Calculated properties

Task: estimate the r²SCAN+rVV10 result for cesium rubidium selenide (CsRbSe) (Pnma).
Answer: valence-band separation Ev1 − Ev2 0.00 eV

Task: estimate the DFT (r2SCAN) result for strontium tungsten oxide (Sr3W2O9) (R-3c).
Answer: valence-band separation Ev1 − Ev2 0.20 eV